DFT results

| Compound | Symmetry | System | Method | Remark | Result |
|---|---|---|---|---|---|
| Co1 Rh2 Se6 | - | (100) slab, ≈9-Å-thick layer with the outermost Se substituted by S, indices in the ordered crystal's lattice basis | r2SCAN | doubtful: the average over energy may be far from the value at the Fermi level itself, and can even change the other way | density of states within about 0.2 eV of the Fermi level 0.700 states/eV per atom |
| Ge1 Se1 Te1 | #12 | - | PBEsol+D3(BJ) | - | density of states within about 0.2 eV of the Fermi level 0.418 states/eV per atom |
| Sn1 Ti1 Zr1 | #129 | - | PBEsol | - | density of states within about 0.2 eV of the Fermi level 0.942 states/eV per atom; shear modulus (Hill average) 38.27 GPa; Young's modulus (Hill average) 103.6 GPa; elastic constant C11 131.9 GPa; elastic constant C12 118.1 GPa; elastic constant C13 89.93 GPa |
| SrMgZn2Ge2 | P-3m1 | (11-20) surface, 6.4 Å film | LDA | - | density of states within about 0.2 eV of the Fermi level 0.552 states/eV per atom |
| Ni5 Pd1 | #164 | - | LDA | - | density of states within about 0.2 eV of the Fermi level 1.757 states/eV per atom; spin polarisation near the Fermi level -76.97 %; largest spin moment on one atom 0.686 μB |
| Ir1 Ti1 Zn2 (001) | #11 | 10.0 Å thick | LDA | - | density of states within about 0.2 eV of the Fermi level 0.500 states/eV per atom |
| Ag3CuIn | Pnma | (100) surface, 3.5 Å film | LDA | - | density of states within about 0.2 eV of the Fermi level 0.468 states/eV per atom |
| ordered LaGa0.5Al2.5 (010) | #38 | 13.2 Å thick | r2SCAN+SOC | doubtful | density of states within about 0.2 eV of the Fermi level 0.465 states/eV per atom |
| Ag2 Ta3 (110) | #139 | 4.7 Å thick | HSE06 | doubtful | density of states within about 0.2 eV of the Fermi level 0.516 states/eV per atom |
| Au1 Ni1 Pd1 Sn2 (11-20) | #156 | 4.4 Å thick | LDA | doubtful | density of states within about 0.2 eV of the Fermi level 0.594 states/eV per atom |
| Au4 Ta1 | #139 | - | MS0 | - | density of states within about 0.2 eV of the Fermi level 0.419 states/eV per atom |
| Al3 Cu1 Ru2 (110) | #123 | 8.6 Å thick | PBEsol | - | density of states within about 0.2 eV of the Fermi level 0.546 states/eV per atom |